## GaIn3As3Sb in #6
r²SCAN results
mean distance from the As site to its 4 nearest neighbours: 2.625 Å

## HgAsOSe in #5
GGA-PBEsol results
mean distance from the As site to its 4 nearest neighbours: 2.251 Å

## Al3GaN3As in #8
r²SCAN results
mean distance from the As site to its 4 nearest neighbours: 2.281 Å

## Al3In2As4Sb in #8
r²SCAN results
mean distance from the As site to its 4 nearest neighbours: 2.540 Å